Calculated properties

Crystal & Symmetry & System & Functional & Remark & Result \\
\hline
Li$_3$CuGa$_2$Al$_2$Ge$_8$N$_{16}$ & P1 & (21-1) face & DFT-r2SCAN & - & γ$_{surf}$ 1.98 J m⁻² \\
K$_3$Mg$_3$H$_2$F$_7$ & P4/mmm & - & DFT-HSE06 & - & computed energy band gap 5.21 eV \\
Ca$_4$Tc$_5$O$_{20}$ & C2/c & - & DFT-r2SCAN & the magnetic order is undecided & maximum local moment m$_{max}$ 0.30 μ_B; net magnetization 0.09 T; abs((N_↑ − N_↓)/(N_↑ + N_↓)) at E$_F$ 100 %; energy of the lowest non-ferromagnetic order relative to the ferromagnetic state 3 meV per magnetic atom \\
MoPd2 & C2/m & - & DFT-r2SCAN & - & E$_{form}$ 0.01 eV/atom \\
Ti$_3$H & R-3m & - & DFT-r2SCAN & - & shear modulus 52 GPa; modulus of elasticity in tension 137 GPa \\
Cs$_4$Rb$_2$MgV$_2$O$_8$Te & P-3m1 & - & DFT-r2SCAN & - & shear modulus 12 GPa; modulus of elasticity in tension 30 GPa \\
HfZrRu$_4$Si$_2$ & P4/mmm & (100) face & DFT-r2SCAN & may be polar & γ$_{surf}$ 2.31 J m⁻² \\
V$_2$O$_5$ & P4$_1$22 & - & r2SCAN+U & - & net spin moment 0.00 μB/atom \\